A (112̄0)-oriented surface of Sc₂InS [R3m] (d_slab = 7.0 Å) was studied in MACE-MPA-0 (machine-learned potential), where its surface energy per unit area equals 0.9 J/m2.

Within DFT (PBEsol), neutral B at an interstitial site (Bᵢ) in CaIn₃ [P6₃/mmc] (24-atom supercell) is found to have a N(E) within ~0.4 eV of EF of 0.476 states/eV per atom.